Calculated properties

We ran LDA on Cs2SeI4 in I4/mmm ((001) biaxial strain, ε = -1.5%) and found that its theoretical band gap is 1.27 eV. When AlNi2Y in P6_3/mmc is calculated with HSEsol, the theoretical band gap is 0.00 eV.